Simulation summary

compound & symmetry & theory & formation energy per atom [eV atom⁻¹] \\
\hline
Li$_{2}$AgSb & Fm$\bar{3}$m & RPBE & -0.42 \\
RuNiTi2 & P4/mmm & PET-OMat-S (machine-learned potential) & -0.54 \\